DFT results

We ran DFT-r2SCAN on Mg2GaGe [Amm2] and found that its states at the Fermi level is 0.16 per eV per atom. When Gd2O2Se [No. 194] is calculated with r2SCAN shifted to the HSE06 gap, the refractive index at long wavelengths is 2.27, the electronic permittivity is 5.15, the refractive index at 589 nm is 2.35, the birefringence at long wavelengths is 0.050, the birefringence at 589 nm is 0.054 and the Abbe number is 22.